We ran r2SCAN on HSE06 geometries on Sc on Ga's site next to a vacancy of N in wurtzite GaN (space group P63mc) (charge -1, spin 1, about Cs symmetry, nucleus: Ga with 3 N at 1.99 to 2.00 Å, 2.87 Å from the atom with the most spin) (remark: the ground state is unsure; the isotropic part lacks core polarization; in a test radical the isotropic part was over 25% off the all-electron value) and found that its isotropic ⁶⁹Ga hyperfine coupling a is 734 MHz and its axial ⁶⁹Ga hyperfine coupling b (A∥ = a + 2b) is 25.1 MHz.

When Bi on Ga's site in beta-Ga2O3 (space group C2/m) (charge +1, spin 1/2, on the Ga site with 6 O at a mean 2.00 Å, about Cs symmetry, nucleus: Ga with 6 O at 1.91 to 2.12 Å, 3.16 Å from the atom with the most spin, mean of 2 alike) is calculated with r2SCAN on HSE06 geometries (remark: the isotropic part lacks core polarization; in a test radical the isotropic part was over 25% off the all-electron value), the isotropic ⁶⁹Ga hyperfine coupling a is -9.06 MHz and the axial ⁶⁹Ga hyperfine coupling b (A∥ = a + 2b) is 0.31 MHz.